Calculated properties

| crystal | space group | system | method | remark | lowest stable charge state q_min [e] |
|---|---|---|---|---|---|
| monoclinic HfO2 | P21/c, #14 | Ca–S defect pair (Ca_Hf–S_O) | HSE | shallow levels aren't counted | -2 |